## In₄GaP₄Sb [Imm2], pressure: 4.5 GPa
r²SCAN results
lowest optical-branch frequency at the BZ center (negative for an imaginary mode): 29.98 cm^-1

## Hg₂Zn₂STe₂Se [Pm]
PET-OMAD-S (machine-learned potential) results
lowest optical-branch frequency at the BZ center (negative for an imaginary mode): 15.57 cm^-1

## La₂Pd₂SiAs [P6̄m2]
PET-OMAD-S (machine-learned potential) results
lowest optical-branch frequency at the BZ center (negative for an imaginary mode): -37.11 cm^-1

## LiRuF₆ [P312], -1.2% (0001) biaxial strain
SevenNet-l3i5+D3(BJ) (machine-learned potential) results
lowest optical-branch frequency at the BZ center (negative for an imaginary mode): 113.7 cm^-1

## SrZn₂AgGa [I4mm]
GGA-PBEsol results
lowest optical-branch frequency at the BZ center (negative for an imaginary mode): 50.07 cm^-1

## Sn₂AlNbO₆ [Pmm2]
MACE-MPA-0 (machine-learned potential) results
lowest optical-branch frequency at the BZ center (negative for an imaginary mode): -100.7 cm^-1

## ZrPd₂Ga [Fm3̄m]
PET-OMat-S (machine-learned potential) results
lowest optical-branch frequency at the BZ center (negative for an imaginary mode): 55.20 cm^-1

## ZnO [R3m]
r²SCAN results
lowest optical-branch frequency at the BZ center (negative for an imaginary mode): 57.70 cm^-1

## BaAu [R3̄m]
PET-OMat-S (machine-learned potential) results
lowest optical-branch frequency at the BZ center (negative for an imaginary mode): 34.68 cm^-1

## RhBr₃ [C2/m], pressure: 4 GPa
PET-MAD-S 1.6+D3(BJ) (machine-learned potential) results
lowest optical-branch frequency at the BZ center (negative for an imaginary mode): 81.94 cm^-1

## zinc blende MgSe, +0.75% (111) biaxial strain
HSE results
lowest optical-branch frequency at the BZ center (negative for an imaginary mode): 268.1 cm^-1

## Ca₂CdNSb [P4/mmm]
r²SCAN results
lowest optical-branch frequency at the BZ center (negative for an imaginary mode): 38.05 cm^-1

## Sc2FeCuCo4C2 [I4/mmm], at 4 GPa
HSE results
lowest optical-branch frequency at the BZ center (negative for an imaginary mode): 86.34 cm^-1

## BaPbS₂ [Pm]
GGA-PBEsol results
lowest optical-branch frequency at the BZ center (negative for an imaginary mode): 48.93 cm^-1

## Nb₃Co [Pm3̄n]
MACE-MPA-0 (machine-learned potential) results
lowest optical-branch frequency at the BZ center (negative for an imaginary mode): 134.8 cm^-1

## Ni₂B [I4/mcm], +1% (001) biaxial strain
PET-MAD-S 1.6 (machine-learned potential) results
lowest optical-branch frequency at the BZ center (negative for an imaginary mode): 138.6 cm^-1